DFT-PBEsol gives Al2 Fe1 Ir2 Pt1 Ti2 in P4̄m2 a net moment of 0.02 μB per atom. DFT-PBEsol gives C3 Ca3 Se1 in Cmmm (remark: without LO-TO splitting) a top optical phonon of 1677 cm⁻¹. DFT (LDA) predicts that K2 Pd2 Pt1 Te4 in C2/m (remark: doubtful: it relaxed to a cell whose proportions differ from the given one's by over 8%) has an energy of formation of -0.59 eV per atom. MS-PBEl gives Ag1 Al1 Pd1 Pt1 in P4mm a volume of 15.0 Å³ per atom. DFT-PBEsol predicts that Al1 Mg2 Y3 in P4/mmm has an energy of formation of -0.22 eV per atom. DFT-r2SCAN predicts that As2 Be1 K2 Rb2 in R3̄m has a volume of 36.6 Å³ per atom. DFT-r2SCAN gives C1 N1 in Pnnm ((010) plane strained biaxially by +0.5%) a volume of 6.2 Å³ per atom. DFT (LDA) gives Pb5 Si3 in Pm a density of states within about 0.2 eV of the Fermi level of 0.214 states/eV per atom.